DFT results

compound	symmetry	case	functional	result
4H-SiC	-	fluorine-germanium pair (F_C–Ge_Si), 4H, charge state 0, S = 1/2, hexagonal Si and quasi-cubic C sites, approximately C1 symmetry	r2SCAN on HSE06 geometries	net spin on all the C atoms 0.27 electrons; net spin on all the F atoms 0.02 electrons; net spin on all the Ge atoms 0.01 electrons; net spin on all the Si atoms 0.71 electrons
C	Fd-3m	Mg on C's site next to a vacancy of C, charge -2, spin 1, about D3d symmetry	r2SCAN on HSE06 geometries	net spin on all the C atoms 1.95 electrons; net spin on all the Mg atoms 0.05 electrons